DFT results

| Compound | Case | Method | Remark | Result |
|---|---|---|---|---|
| amorphous Ga-Zn oxide (Ga:Zn = 5:1) | Ga atom (neighbours O at 1.92, 1.94, 1.96, 2.01 and 2.02 Å; nearest metal Ga at 3.00 Å; 3.81 Å from the defect) at an O vacancy (charge +1; the missing O was bonded to 2 Ga and 1 Zn; nearest metals Ga at 1.6 Å, Ga at 1.7 Å, Zn at 2.2 Å, Ga at 2.9 Å and Ga at 3.2 Å) | r2SCAN | not checked against measurements; a learned potential made the glass; this method's Ga and In couplings were 30 to 70% too small in two measured radicals; the isotropic part lacks core polarization; this form is never the stable one in HSE06 | isotropic ⁶⁹Ga hyperfine coupling 75.1 MHz; principal ⁶⁹Ga hyperfine value (smallest in size) 72.1 MHz; principal ⁶⁹Ga hyperfine value (middle in size) 73.0 MHz; principal ⁶⁹Ga hyperfine value (largest in size) 80.2 MHz |
| elementary step CHCHCHCHCHCHCCH* + O* → CHCHCHCHCHCHCC* + OH* on Cu(111) | - | rev-vdW-DF2 | this method missed its lab check; close to its periodic image, so may depend on the cell's size | activation barrier from the separately adsorbed reactants 0.72 eV |